Compound; Space group; Case; Theory; Remark; Result
Ruddlesden–Popper Sr3Ti2O7; I4/mmm; interstitial Ti; r2SCAN with HSE06 band edges; further charges may be stable; "trap level Et − Ev (4+/3+) 3.42 eV; trap depth Ec − Et (4+/3+) 0.02 eV; trap level Et − Ev (3+/2+) 3.43 eV; trap depth Ec − Et (3+/2+) 0.01 eV; trap level Et − Ev (2+/1+) 3.43 eV; trap depth Ec − Et (2+/1+) 0.00 eV"
A15 Ti3Ir; Pm-3n; (100) surface, ending in half a plane of Ti2Ir over Ti; DFT (r2SCAN); -; surface energy σ 2.24 J m⁻²
CdZnSe2; P3m1, No. 156; (10-12) face, top layer half a plane of Zn, then Se and, on the other side, top layer half a plane of Zn, then CdSe; r2SCAN+rVV10; -; "average surface energy 0.63 J m⁻²; energy of filled surface states above the top of the valence band 0.58 eV; mean surface stress (fxx + fyy)/2 (tension positive) 0.0 N/m"
MnPtCl6; C2; -; r2SCAN+U+rVV10; -; net magnetic moment μ 0.62 μ_B/atom